{"compound": "amorphous InGaZnO4 of low density (4.75 g/cm³)", "system": "O atom (bonded to 1 In, 1 Ga and 1 Zn at 1.86 to 2.21 Å), defect-free, quenched sample 6", "method": "r2SCAN", "remark": "such values missed their lab check; a learned potential made the glass", "¹⁷O C_Q [MHz]": 3.83, "quadrupolar asymmetry parameter ηQ": 0.73}